First-principles data

At the transition-state theory on RPBE//r²SCAN+rVV10 level, the etch step (*O)SiF3 + HBr(g) → *OH + SiBrF3(g) (HBr breaking the last Si-O back bond; once the site has reacted with 2 HF) on amorphous SiO2 with 4.1 OH per nm² (at the Si that starts bonded to F at 1.56, F at 1.57, F at 1.57 and O at 1.60 Å, whose 1.60 Å bond breaks, 1.45 nm² cell) (remark: r2SCAN+rVV10 missed its lab check on barriers; a lower path may exist; one patch of a glass that a learned potential made; one site of one small amorphous model; the surface is metastable, as it has a lower form) shows a log10 reaction rate (s⁻¹ per free site, from gas, 1 Torr, 25 °C) of -20.0, a log10 reaction rate (s⁻¹ per free site, from gas, 1 Torr, 250 °C) of -10.6 and a log10 reaction rate (s⁻¹ per free site, from gas, 1 Torr, 600 °C) of -5.5.
According to transition-state theory on ωB97M-V//r²SCAN+rVV10, the etch step (*Si)SiH(OH)2 + H2O(g) → *SiH + SiH(OH)3(g) (H2O breaking the last Si-Si back bond) on (111) surface of silicon with one H atop every top-layer Si atom (surface area of 1.15 nm² per cell) (remark: r2SCAN+rVV10 missed its lab check on barriers) has a log10 of the rate per empty site in s⁻¹ for gas-phase reactant at 1 Torr crossing the barrier at 25 °C of -14.6, a log10 of the rate per empty site in s⁻¹ for gas-phase reactant at 1 Torr crossing the barrier at 250 °C of -7.5, a log10 of the rate per empty site in s⁻¹ for gas-phase reactant at 1 Torr crossing the barrier at 600 °C of -3.6, a log10(k/s⁻¹) from the adsorbed state at 25 °C of -9.8, a log10(k/s⁻¹) from the adsorbed state at 250 °C of -0.4 and a log10(k/s⁻¹) from the adsorbed state at 600 °C of 4.6.